Calculated properties

amorphous HfO2, interstitial B, mean over sites | HSE06 (remark: this method failed its lab check; a learned potential made the glass) | effective U for charge state +2: -1.03 eV
amorphous La2Si2O7, As on Si's site, mean over sites | HSE06 (remark: this method failed its lab check; a learned potential made the glass) | effective U for charge state 0: -1.56 eV